## O vacancy with 2 added F near the a-SiO2/a-InGaZnO4 interface (model 2), 1.7 Å into the amorphous SiO2 from interface 1
HSE06 hybrid DFT results
remark: one site in one model; includes a wider rearrangement of the stack; not checked against measurements
energy gained by binding 2 separate interstitial F atoms from 5.4 Å into a-SiO2 (positive if bound), E_F at the top of the a-InGaZnO4 valence band: 4.40 eV
binding energy (positive if bound) relative to 2 separate atoms of interstitial F 5.4 Å into the amorphous SiO2, Fermi level at mid-gap of amorphous InGaZnO4: 7.03 eV